{"formula": "clean β-Si3N4 (0001) surface after reconstruction", "case": "one impact of a neutral 5 eV O atom, incident along the normal, aimed at a point 0.1 Å from the highest Si atom, on a line that passes 0.10 Å from Si 0.6 Å below the top and 1.66 Å from N at the top, slab at 0 K", "xc": "r²SCAN molecular dynamics", "remark": "not checked against measurements; one trajectory, not a mean", "relaxed oxygen depth below the host's highest atom, negative above it, for the atom that stays [Å]": -0.7, "number of original slab bonds still broken between the remaining atoms after relaxation": 1, "number of new bonds in the slab between the atoms that remain, after relaxing": 0.00}